First-principles data

We ran rVV10 on a two-dimensional (2D) nanosheet of CoMnSe₂ (P-4m2, No. 115) (4 layers) (remark: doubtful) and found that its mean nearest-neighbor separation is 2.387 Å, its vertical height h between the lowest and highest atoms is 19.67 Å and its average spacing between adjacent layers is 5.578 Å.

We ran hybrid DFT (HSE06) on AlFe₃Sc₂(10-10) surface (P6₃/mmc, No. 194) (4.3 Å film) and found that its N(E) within ~0.2 eV of EF is 0.340 states/eV per atom, its spin polarisation in the vicinity of the Fermi level is -20.31 % and its maximum local spin moment is 2.678 μB.

We ran DFT (PBEsol) on SnSi3C (Cm) and found that its N(E) within ~0.4 eV of EF is 0.278 states/eV per atom.

We ran HSEsol+SOC on GaNiV(11-20) surface (P6₃/mmc, No. 194) (6.2 Å film) and found that its electron work function is 5.16 eV.